ωB97M-V//ωB97X-D3(BJ) run on gas-phase dissociative electron attachment e⁻ + Sn(OH)(OiPr) → Sn(OiPr) + OH⁻ (remark: not checked against measurements) finished: minimum energy thermochemically required for the reaction at 0 K = 2.38 eV
r²SCAN-D4//ωB97X-D3(BJ) run on gas-phase dissociative electron attachment e⁻ + SiF3(dmp) → SiF3⁻ + dmp, dmp: 3-dimethylaminopropyl (remark: not checked against measurements) finished: minimum energy thermochemically required for the reaction at 0 K = 1.91 eV
r²SCAN-D4//ωB97X-D3(BJ) run on electron-impact fragmentation of ZnF(NH2) gas into the cation Zn(NH2)⁺ and the atomic anion F⁻ (remark: not checked against measurements) finished: minimum energy thermochemically required for the reaction at 0 K = 10.20 eV
B2GP-PLYP-D3(BJ)//ωB97X-D3(BJ) run on gas-phase dissociative electron attachment e⁻ + (SiMe2OMe)2O → CH3Si(O)(CH3)OCH3⁻ + SiMe2(OMe), parent molecule: 1,3-dimethoxytetramethyldisiloxane (remark: not checked against measurements) finished: minimum energy thermochemically required for the reaction at 0 K = 2.97 eV
CCSD(T)//ωB97X-D3(BJ) run on gas-phase ion-pair formation e⁻ + Si(nPr)F2 → Si(nPr)F⁺ + F⁻ + e⁻ (remark: not checked against measurements) finished: minimum energy thermochemically required for the reaction at 0 K = 10.23 eV
B2GP-PLYP-D3(BJ)//ωB97X-D3(BJ) run on gas-phase dissociative electron attachment e⁻ + SiHMe3 → SiMe3⁻ + H (remark: not checked against measurements) finished: minimum energy thermochemically required for the reaction at 0 K = 3.14 eV
r²SCAN-D4//ωB97X-D3(BJ) run on gas-phase dissociative ionization e⁻ + GeMe(OMe)2 → GeMe(OMe) + OCH3⁺ (rearranged) + 2 e⁻ (remark: not checked against measurements) finished: minimum energy thermochemically required for the reaction at 0 K = 9.58 eV
ωB97M-V//ωB97X-D3(BJ) run on electron-impact fragmentation of SiFClBr2 gas into the cation SiFBr2⁺ and the atomic anion Cl⁻ (remark: not checked against measurements) finished: minimum energy thermochemically required for the reaction at 0 K = 9.00 eV